First-principles data

We ran VASP (PBEsol with hybrid band edges) on CuI doped to 10^15.5 cm⁻³ with sulfur and grown at 350 °C in 10^0 bar of hydrogen with the anion chemical potential a fraction 0.4 of the way from the anion-poor to the anion-rich limit (remark: hydrogen from H2 or its compound with the anion, whichever gives it the lower chemical potential) and found that its log10 of the holes per cm³ is 18.59, its log10 of the compensating charge per cm³ is 18.43, its log10 of the solubility per cm³ is 17.24 and its supersaturation is -0.110 eV.
We ran our DFT code (r²SCAN) on cubic (3C) SiC with aluminum doping of 10^18.9 cm⁻³, grown at 1800 °C and anion share 0.8 and found that its log10 of the holes per cm³ is 18.75, its log10 of the solubility per cm³ is 20.30 and its supersaturation is -0.858 eV.
We ran VASP (PBEsol) on as-grown Si:Ga (Ga concentration 10^20.42 cm⁻³, growth at 1200 °C) and found that its log10 of the holes per cm³ is 20.42, its acceptor level is 0.0362 eV and its supersaturation is 0.0325 eV.
When a crystal of GaAs grown at anion share 0.4 and a temperature of 900 °C, with zinc doping of 10^18.45 per cm³ is calculated with VASP (PBEsol with hybrid band edges), the log10 of the holes per cm³ is 18.45, the log10 of the compensating charge per cm³ is 14.63 and the supersaturation is -0.709 eV.
When a solid solution of 41% Ge in Si grown at 400 °C and containing 10^20 Ga dopant atoms per cm³ is calculated with VASP (PBEsol), the log10 of the holes per cm³ is 20.00 and the supersaturation is 0.0943 eV.
We ran our DFT code (r²SCAN) on Ge, doped with 10^17.9 cm⁻³ Ga, grown at 900 °C and found that its log10 of the holes per cm³ is 18.27, its acceptor level is 0.00847 eV, its log10 of the solubility per cm³ is 20.94 and its supersaturation is -1.30 eV.
We ran VASP (PBEsol with hybrid band edges) on GaSb–AlSb alloy (12% AlSb) doped with Zn to 10^18.5 cm⁻³ and grown at 700 °C at anion share 1 and found that its log10 of the holes per cm³ is 18.50, its log10 of the solubility per cm³ is 20.48 and its supersaturation is -0.886 eV.
We ran HSE (25% exact exchange, 33% in cubic BN) defect energies in mass action on a crystal of BAs grown at anion share 1 and a temperature of 900 °C, with beryllium doping of 10^19.25 per cm³ and found that its log10 of the holes per cm³ is 19.25 and its supersaturation is 0.132 eV.